Compound, Case, Theory, Remark, Chemical shift ΔEb of the oxygen 1s binding energy relative to oxygen bonded to nitrogen in N2O vapour [eV]
pristine monoclinic HfO2(001), "O atom (bonded to N, and to 2 Hf of the surface) of intact adsorbed N2O, adsorbed at an areal density of 0.95/nm²", HSE06 ΔSCF on r2SCAN+rVV10 geometries, "not checked against measurements; the surface is metastable, as it has a lower form", -3.57